adsorbate-free W(110), one impact of a neutral 25 eV Cl atom, incident along the normal, on a line that passes 0.87 Å from W at the top and 0.84 Å from W 2.1 Å below the top, slab at 0 K
functional: r²SCAN molecular dynamics
remark: one trajectory, not a mean
kinetic energy of the atoms that stay (at the run's end, after 315 fs): 3.16 eV
gain in potential energy (at the run's end, after 315 fs): 4.45 eV
energy carried off by the damping that stands for the surrounding solid (at the run's end, after 315 fs): 3.12 eV

bare silicon (100) with p(2×2) dimer buckling, one impact of a neutral 50 eV Ar atom, incident at 30° from the normal, on a line that passes 0.40 Å from Si 0.7 Å below the top and 1.33 Å from Si 1.4 Å below the top, slab at 0 K
functional: r²SCAN molecular dynamics
remark: the slab is thin for this impact; one trajectory, not a mean
kinetic energy of the atoms that stay (at the run's end, after 397 fs): 6.27 eV
gain in potential energy (at the run's end, after 397 fs): 12.24 eV
energy carried off by the damping that stands for the surrounding solid (at the run's end, after 397 fs): 24.46 eV

adsorbate-free Pt(111), one impact of a neutral 6.8 eV Xe atom, approach at 45° from perpendicular, extrapolated incoming path passing two first-layer Pt atoms at 1.63 and 1.95 Å, target temperature 0 K
functional: r²SCAN molecular dynamics
remark: one trajectory, not a mean
kinetic energy of the atoms that stay (at the run's end, after 424 fs): 1.09 eV
gain in potential energy (at the run's end, after 424 fs): 1.02 eV
energy carried off by the damping that stands for the surrounding solid (at the run's end, after 424 fs): 0.94 eV